Calculated properties

Crystal	Space group	Case	Theory	avg. dopant–NN distance (2 neighbors) [Å]	ΔV_atom/V_atom [%]
S	P3_121	substitutional bismuth impurity (BiS), substituted fraction x = 1/27	PBE	2.565	2.558